Calculated properties

Formula; Symmetry; System; Method; Remark; Result
orthorhombic Si₂N₂O (disilicon dinitride oxide); Cmc2₁; Ni substitutional on Si, charge -2, spin 1, about C1 symmetry, nucleus: N with 2 Si at 1.65 Å and 1 Ni at 1.95 Å, 1.95 Å from the atom with the most spin, mean of 2 alike; PBEsol on HSE06 geometries; -; "isotropic hyperfine parameter A_iso of ¹⁴N 13.8 MHz; ¹⁴N dipolar HFCC A_dip (A∥ = A_iso + 2A_dip) 2.37 MHz; ¹⁴N nuclear quadrupole coupling constant -1.51 MHz; net spin within the atom's Voronoi cell 0.103 electrons"
2H-aluminum nitride; -; Mg substitutional on Al next to an Al monovacancy, charge 0, spin 1, about Cs symmetry, nucleus: N with 2 Al at 1.85 Å and 1 Mg at 2.02 Å, 3.5 Å from the atom with the most spin; r2SCAN on HSE06 geometries; "the ground state is unsure; may be spin-contaminated; in a test radical the isotropic part was over 25% off the all-electron value"; "isotropic hyperfine parameter A_iso of ¹⁴N -19.9 MHz; ¹⁴N dipolar HFCC A_dip (A∥ = A_iso + 2A_dip) -17.4 MHz"